Calculated properties

| crystal | case | theory | remark | result |
|---|---|---|---|---|
| an O vacancy near the interface of amorphous HfO2 on amorphous InGa3Zn2O8 | 0.2 Å into the amorphous HfO2 from interface 1, at a site bonded to 2 Hf + 1 In | DFT-HSE06 | one site in one model; one charge is only metastable; includes a wider rearrangement of the stack; a lower structure may be missing; this method missed its lab check | transition level above valence band of amorphous InGa3Zn2O8 (+2/0) 3.86 eV; transition level below conduction band of amorphous InGa3Zn2O8 (+2/0) -1.00 eV; transition level above valence band of amorphous HfO2 (+2/0) 3.30 eV; transition level below conduction band of amorphous HfO2 (+2/0) 2.25 eV |
| H interstitial near the amorphous Al2O3/amorphous InGa3Zn2O8 interface | on the a-Al2O3 side, 5.7 Å from interface 2, bonds: 1 O at charge +1, 2 Al at charge -1 | TASK | one site in one model; one charge is only metastable; its depth differs with its charge; the same calculation in HSE06 missed its lab check | transition level above valence band of amorphous InGa3Zn2O8 (+1/-1) 3.08 eV |